First-principles data

crystal & symmetry & theory & result \\
\hline
monoclinic Ca$_4$GeBr$_5$ & C2/m, No. 12 & r2SCAN+rVV10 & saturation magnetization 0.006 T; spin polarization ratio at the Fermi level -78 % \\
triclinic C$_{30}$H$_{26}$CuN$_4$O$_4$ & P$\bar{1}$, No. 2 & r2SCAN+rVV10 & saturation magnetization 0.019 T \\
monoclinic CuPS$_3$ & C2/m, No. 12 & r2SCAN+rVV10 & saturation magnetization 0.11 T; spin polarization ratio at the Fermi level -41 % \\
monoclinic Sc$_6$CP$_2$ & P2$_1$/c, No. 14 & DFT (r2SCAN) & saturation magnetization 0.11 T; spin polarization ratio at the Fermi level 10 % \\
tetragonal Ba$_5$Au$_2$Zn & I4/mcm, No. 140 & DFT (r2SCAN) & saturation magnetization 0.004 T; spin polarization ratio at the Fermi level -29 % \\
orthorhombic Li$_5$VO(PO$_4$)$_2$ & Ibam, No. 72 & r2SCAN+U & saturation magnetization 0.14 T \\
monoclinic Rb$_2$ScPuSe$_4$ & P2/m, No. 10 & r2SCAN+rVV10 & saturation magnetization 0.25 T \\
Tl2NpO2Cl4 & C2/m & r2SCAN+U & saturation magnetization 0.050 T \\
cubic BaRuIn$_3$ & Pm$\bar{3}$m, No. 221 & DFT (r2SCAN) & saturation magnetization 0.044 T; spin polarization ratio at the Fermi level -20 % \\
tetragonal Hf$_3$Co$_2$Ru & P4/mmm, No. 123 & DFT (r2SCAN) & saturation magnetization 0.24 T; spin polarization ratio at the Fermi level 54 % \\
cubic Mn$_{23}$B$_6$ & Fm$\bar{3}$m, No. 225 & DFT (r2SCAN) & saturation magnetization 0.24 T; spin polarization ratio at the Fermi level -35 % \\
monoclinic Sc$_5$Au & C2/m, No. 12 & DFT (r2SCAN) & saturation magnetization 0.15 T; spin polarization ratio at the Fermi level 33 % \\